{"compound": "N_O near the a-HfO₂/a-InGa₃Zn₂O₈ interface", "system": "1.9 Å into the amorphous HfO2 from interface 1, at a site bonded to 3 Hf + 1 Zn", "method": "hybrid DFT (HSE06)", "remark": "one site in one model; a metastable level; includes a wider rearrangement of the stack; this method missed its lab check; includes rebonding", "vertical CTL (+2 → +1) referenced to the VBM of a-InGa₃Zn₂O₈ [eV]": 3.86, "E_rel (q: +2 → +1, after the vertical transition) [eV]": 1.69, "vertical CTL (+1 → +2) referenced to the VBM of a-InGa₃Zn₂O₈ [eV]": 0.60, "E_rel (q: +1 → +2, after the vertical transition) [eV]": 1.57, "configuration coordinate displacement ΔQ for the +2/+1 transition [amu^½ Å]": 9.9}